Calculated properties

LDA predicts that MoRe3Se2Te6 (P3m1, no. 156) (remark: doubtful: it includes the strain energy of another functional's geometry) has an enthalpy of formation of 0.02 eV/atom.